[N12] Mn-Ga-Al compound Mn3Ga2Al2 (C2/m, No. 12), (100) slab, 4.0 Å slab: density of states within about 0.2 eV of the Fermi level = 0.964 states/eV per atom, spin polarisation near the Fermi level = -16.44 %, largest spin moment on one atom = 2.950 μB
[r2SCAN meta-GGA] Zn8S3Te5 (Pm), neutral S vacancy (site 3 of 3), 32-atom cell, from the pure elements: defect formation energy = 3.96 eV
[r2SCAN meta-GGA] Ti5VGa6 (Immm), (001) surface, 17.5 Å film: work function = 4.07 eV
[MS-B86bl] Y2TeS (P6_3/mmc, No. 194): density of states within about 0.4 eV of the Fermi level = 0.319 states/eV per atom
[WC] strontium platinum antimonide (SrPt5Sb) (P-1, No. 2), neutral Pt antisite on the Sb site (Pt_Sb), 42 atoms per supercell: density of states within about 0.4 eV of the Fermi level = 0.753 states/eV per atom
[r2SCAN meta-GGA] Sr-Au-Bi compound Sr2Au3Bi (Fmmm, No. 69), neutral vacant Sr site (Va_Sr) (13-fold site), 36 atoms per supercell: density of states within about 0.4 eV of the Fermi level = 0.241 states/eV per atom
[DFT (PBEsol)] Zn2Si2PSb3 (C2, No. 5): energy of formation = -0.01 eV per atom
[r2SCAN meta-GGA] rubidium tantalum chloride (Rb2TaCl6) (Fm-3m, No. 225): volume = 28.1 Å³ per atom
[BLYP] Sr-Mg-Ag-Bi compound Sr2MgAg3Bi4 (C222, No. 21): density of states within about 0.4 eV of the Fermi level = 0.156 states/eV per atom
[HSE06 hybrid DFT] magnesium zinc rhodium oxide (MgZnRhO4) (Imma, No. 74), Al substituting for Zn (Al_Zn), 1 in every 4 substituted: substitution energy = -4.17 eV
[r2SCAN meta-GGA] Ti2NbRu6Al3 (P-3m1), (10-10) surface, 3.7 Å film: mean distance to the nearest neighbour = 2.444 Å, distance between the film's outermost nuclei = 2.542 Å, shortest distance between two atoms = 2.224 Å
[r2SCAN meta-GGA] Mn-Co-Pt-Zn compound MnCoPtZn (F-43m, No. 216), Ga substituting for Co (Ga_Co), 1 in every 8 substituted: lattice constant a = 5.993 Å, mean distance from the doped site to its 8 nearest neighbours = 2.657 Å, change in volume per atom = 1.268 %
[HSE06 hybrid DFT] MoGe2O6(001) (C2/c, No. 15), 7.9 Å slab: spin polarisation near the Fermi level = 100 %, largest spin moment on one atom = 0.586 μB
[r2SCAN meta-GGA] Ag-Cu-Al compound Ag4CuAl3 (P2/m, No. 10), neutral vacant Ag site (Va_Ag) (next to 4 Ag, 4 Al and 4 Cu), 32-atom cell, chemical potentials of the pure elements: defect formation energy = 0.79 eV
[DFT-LDA] copper nickel antimonide (Cu3Ni3Sb2) (Fmmm, No. 69) (remark: doubtful: it includes the strain energy of another functional's geometry): energy of mixing from Ni3Sb and Cu3Sb in the Pm-3m structure = 15.88 meV/atom
[HSE06 hybrid DFT] MoTe2 (P-6m2), sheet, 1 layer: mean electron mass = 0.46 electron masses
[AM05] CaTaGe (P4/nmm), (101) surface, 14.3 Å film: calculated band gap = 0.00 eV
[r²SCAN+D3(BJ)] molybdenum rhenium sulfide (MoReS4) (Cm, No. 8), atomically thin sheet, layer count 1: cleavage energy = 0.45 J/m²
[HSE06 hybrid DFT] scandium thallium indium selenide (Sc4TlIn3Se8) (R-3m, No. 166): energy of mixing from ScInSe2 and ScTlSe2 in the R-3m structure = 0.552 meV/atom
[r2SCAN meta-GGA] Hf-Zn-Ga compound Hf3ZnGa3 (C2/m, No. 12), (100) slab, 9.5 Å slab: work function = 4.00 eV
[HSE06 hybrid DFT] rubidium hexafluorogermanate (P6_3mc, No. 186), Ra substituting for Rb (Ra_Rb) (site 1 of 2), 1 in every 8 substituted: calculated widest gap near the Fermi level = 4.828 eV, calculated gap between filled and empty levels = 1.349 eV
[r²SCAN+D3(BJ)] InGaTe3 (Cmc21): volume = 32.2 Å³ per atom
[r2SCAN meta-GGA] Cs2MnF2Cl4 (I4/mmm, No. 139), neutral vacant Mn site (Va_Mn), 36 atoms per supercell: net spin moment of the cell = 13 μB, largest spin moment on one atom = 2.676 μB
[DFT-LDA] Ta-Nb-Ru compound TaNbRu (Fmm2, No. 42) (remark: doubtful: the average over energy may be far from the value at the Fermi level itself, and can even change the other way): density of states within about 0.4 eV of the Fermi level = 0.833 states/eV per atom